DFT results

## FeSi4As2P2 (space group P1)
DFT-r2SCAN results
cell volume per atom: 16.8 Å3/atom

## Cu2ZrS3, neutral Cu-on-S antisite (next to 3 Cu and 1 Zr) in a sheet, 36-atom cell
DFT-PBEsol results
net spin magnetic moment per cell: 0.998 μ_B
maximum local spin moment: 0.155 μ_B

## zirconium copper aluminum silicide (Zr3CuAl3Si2) (space group P31m), neutral Zr_Cu, 54-atom simulation cell
DFT-r2SCAN results
mean radial shift ⟨Δr⟩ of the defect's first neighbours (negative if inward): 0.170 Å
greatest distance moved by any host atom: 0.403 Å

## MgTbNi (space group Cmcm), (001) surface, 3.9 Å film
DFT-PBEsol results
γ_surf: 1.20 J m-2

## ZnAlNO (space group Pca21), (100) surface, 8.2 Å film
DFT-PBEsol results
γ_surf: 1.61 J m-2

## indium gallium selenide (InGaSe3) (space group Cc), neutral Ga_In, 30-atom simulation cell
AK13 results
computed largest gap near E_F: 2.009 eV
computed E_gap (HOMO-LUMO): 2.009 eV

## In2Au4SbBi (space group I4/mmm), neutral V_In, 32-site supercell, all Δμ = 0 relative to the elemental phases
r²SCAN-L results
remark: doubtful: it includes the strain energy of another functional's geometry
defect formation energy: 0.88 eV

## Pt3Ag2 (space group P-3m1), (10-11) surface, 9.4 Å film
SOGGA results
remark: doubtful: it includes the strain energy of another functional's geometry
γ_surf: 1.88 J m-2

## MgAg8In2 (space group C2/m), (100) surface, 21.5 Å film
DFT (LDA) results
computed band gap E_g: 0.00 eV

## Ru2FeAl intermetallic (space group P4/mmm), Ge_Al, on 1 of 8 sublattice sites
DFT-PBEsol results
DOS within ~0.4 eV of E_F: 0.713 states/eV per atom
spin polarization near the Fermi level: -2.48 %
net spin magnetic moment per cell: 22.53 μ_B
maximum local spin moment: 2.529 μ_B

## ZrTiPd intermetallic (space group I4mm)
WC results
DOS within ~0.4 eV of E_F: 0.817 states/eV per atom

## Mo2SSeTe2, Bi substituting for Se in a sheet, 1 in 6
DFT-HSE06 results
remark: doubtful
electron affinity: 4.89 eV

## titanium gallium nitride (Ti10Ga6N) (space group P-31m), Bi_Ti (site 2 of 3), on 1 of 20 sublattice sites
DFT-r2SCAN results
substitutional energy: 2.18 eV

## magnesium zirconium nitride (MgZrN2) (space group I41/amd), (101)-oriented surface, thickness t = 12.0 Å
HISS results
electron affinity: 2.40 eV

## Mg9AlPd4Cu2 (space group P1), close pair
DFT-r2SCAN results
remark: doubtful: the reference from which the result counts may be unsound
energy of the pair relative to the two isolated defects: 0.085 eV

## radium beryllium phosphide (RaBe2P2) (space group I4/mmm), (100)-oriented surface, thickness t = 11.3 Å
DFT-r2SCAN results
valence band maximum below the vacuum level: 3.94 eV

## orthorhombic iron disilicide, Pb_Si (site 1 of 2), on 1 of 16 sublattice sites
DFT-r2SCAN results
a: 10.03 Å
b: 7.800 Å
cell length c: 7.881 Å
mean dopant–neighbour distance over the 9 closest atoms: 2.589 Å
ΔV_atom/V_atom: 5.092 %

## Ba4GaO (space group Pmn21)
DFT-PBEsol results
DOS within ~0.4 eV of E_F: 0.933 states/eV per atom

## Hf3RhCo2Al3 (space group P31m)
vdW-DF3-opt2 results
DOS within ~0.4 eV of E_F: 0.665 states/eV per atom

## lanthanum yttrium oxide (space group R-3), Zr_Y, on 1 of 6 sublattice sites
DFT-PBEsol results
computed largest gap near E_F: 3.769 eV
computed E_gap (HOMO-LUMO): 0.000 eV

## ordered InAs0.25Sb0.75 (space group C2/m), (010)-oriented surface, thickness t = 8.3 Å
DFT (LDA) results
remark: doubtful: it includes the strain energy of another functional's geometry
γ_surf: 0.58 J m-2

## aluminum manganese tungsten oxide (Al2MnWO8) (space group Cmmm), Cd_Al, on 1 of 4 sublattice sites
r²SCAN+rVV10 results
substitutional energy: 7.31 eV

## CaPdIn2 intermetallic (space group Cmcm), (001)-oriented surface, thickness t = 3.9 Å
vdW-DF2 results
computed band gap E_g: 0.00 eV

## In2GaAlTe4 (space group I-42m)
PET-OMat-S (machine-learned potential) results
remark: without LO-TO splitting
highest-frequency Γ mode without LO–TO splitting: 300 cm^-1